DFT results

CH3CH2C(O)CHCCHCH on Ir(211) by rev-vdW-DF2 (remark: this method missed its lab check) => E_f [CH4(g)/H2O(g)/H2(g) reference] 5.11 eV